Calculated properties

Compound & Space group & Case & Theory & Remark & Result \\
\hline
interstitial B atom at the coincidence interface formed by the Al$_{3}$Sc(111) and Ti(0001) surfaces & - & interfacial solute density of one atom per 0.87 nm², 1:4 surface cells in coincidence at 0°, titanium layer strained by -1.6% and -1.6% & DFT-PBEsol & not checked against measurements; an idealized interface, with no sites tried inside the Ti & E$_{seg}$ at the most stable site, relative to a bulk Al$_{3}$Sc interstitial site (negative = bound) -1.22 eV \\
initially clean Al(111) after adsorption of 1.2 O atoms per nm² & - & reaction H2O(g) → O(surface) + H2(g), lateral cell area of 0.83 nm² & RPBE//r²SCAN+rVV10 & r2SCAN+rVV10 missed its lab check & mean reaction energy between zero coverage and this coverage -1.49 eV \\
Ta in place of one Ti atom 1.3 Å below the Al-terminated γ-TiAl(110) surface & - & indices of the four-atom cell & RPBE on rescaled rev-vdW-DF2 geometries & the same calculation in rev-vdW-DF2 missed its lab check on pure metals & formation energy of substitutional Ta on the Ti site (referenced to the elemental solids) 0.34 eV; energy change on moving the impurity to this site from an equivalent site 4.2 Å below the surface 0.07 eV \\
CNH$_{2}$(a) → NH$_{2}$(a) + C(a), Al$_{3}$Sc(111), Al/Sc termination & - & - & harmonic transition-state theory on optB88-vdW//rev-vdW-DF2 & the same calculation in rev-vdW-DF2 missed its lab check on barriers; an adsorbed atom has sunk below the surface & 300 °C reverse rate constant per site at unit coverages, log10(k/s⁻¹) -8.2 \\
single Cl atom on a pristine freestanding h-BN monolayer & - & at the penetration transition state & r²SCAN+rVV10 & bonds of the sheet break open & net spin moment 1 μ_B \\
indium zinc oxide (amorphous, 1 In per 5 Zn) & - & O atom (bonded to 1 In and 3 Zn; 2.95 Å from the defect) at an O vacancy holding two H (charge +2; as one H on metal and a hydroxyl; the missing O was bonded to 1 In and 3 Zn; nearest metals Zn at 1.9 Å, Zn at 2.2 Å, In at 2.3 Å, Zn at 2.8 Å and Zn at 3.1 Å) & DFT-r2SCAN & such values missed their lab check; a learned potential made the glass & electric quadrupole coupling constant C_Q of the O-17 nucleus -3.54 MHz; asymmetry parameter η of the electric field gradient tensor 0.81 \\
H + CrO$_{2}$Cl$_{2}$ → HCl + CrO$_{2}$Cl (abstraction, gas phase) & - & - & PBE0-D3(BJ)//ωB97X-D3(BJ) & the same calculation in ωB97M-V missed its lab check on transition metals' reaction enthalpies & enthalpy change of the reaction at 298 K -143.3 kJ mol⁻¹ \\
diamond cubic Si & Fd-3m & interstitial Mn, charge +1, spin 2, about C3v symmetry, nucleus: Mn with 10 Si at 2.40 to 2.78 Å, part of the defect and with the most spin & DD-PBE0 on HSE06 geometries & transition-metal guests' couplings missed their lab check; the orbital term is left out, and may be large & ⁵⁵Mn isotropic hyperfine coupling constant -89.5 MHz; axial hyperfine constant b(⁵⁵Mn) (A∥ = A$_{iso}$ + 2b) -15.6 MHz \\
molybdenum & Im$\bar{3}$m, #229 & pure shear stress on the (110) plane in the [1$\bar{1}$0] direction & DFT-r2SCAN & - & Mo–Mo distance for the most elongated Mo–Mo neighbor pair under 15.8% shear strain 3.423 angstrom; Mo–Mo distance for the most elongated Mo–Mo neighbor pair under 17.5% shear strain 3.455 angstrom; Mo–Mo distance for the most elongated Mo–Mo neighbor pair under 18.4% shear strain 3.470 angstrom; Mo–Mo distance for the most elongated Mo–Mo neighbor pair under 19.2% shear strain 3.487 angstrom; Mo–Mo distance for the most elongated Mo–Mo neighbor pair under 21% shear strain 3.522 angstrom \\
gaseous PtHMe3⁺ & - & doublet, cation of: hydridotrimethylplatinum & ωB97X-D3(BJ) & - & Pt Hirshfeld charge 0.62 e; Hirshfeld charge on the terminal H atom bonded to the central Pt 0.07 e; least positive partial charge on a single methyl ligand from Hirshfeld population analysis 0.10 e; most positive Hirshfeld charge of an individual coordinated methyl group 0.12 e; Pt Hirshfeld spin population 0.30; Hirshfeld spin population on the terminal H atom bonded to the central Pt 0.00 \\
tungsten adatom on palladium (111) & - & - & transition-state theory on RPBE with PBEsol's prefactor & the same calculation in r2SCAN+rVV10 missed its lab check on barriers; the program warned about an electronic state; the slab's magnetism may be an artefact; only a scale, as the barrier is under 3 kT & single-path hopping rate in the most favorable direction at 250 °C 2.5e+11 s⁻¹; single-path hopping rate in the most favorable direction at 400 °C 4.1e+11 s⁻¹ \\
Sc in place of Al paired with Sc in place of Al at the 180° domain wall on (10-10) in wurtzite AlN & - & the zigzag inversion boundary IDB*, charge 0, defect at (0.333, 0.667, 0) and (0.333, -0.333, 0) of the non-polar parent's cell, one defect per 93 Å² of wall & HSE06 on r²SCAN+rVV10 geometries & not checked against measurements & binding energy between defect and domain wall, E$_{b}$ > 0 for attraction 0.107 eV; magnitude of the defect energy difference between the two domains 0.000 eV \\